{"compound": "film of cubic Cr(110) on cubic Cs2PbCl6(110), fit 2", "method": "r²SCAN+rVV10 with HSE06 band edges", "remark": "this method failed a lab check: a barrier's change between two metals on one substrate", "electron barrier [eV]": 0.465, "hole barrier [eV]": 1.96}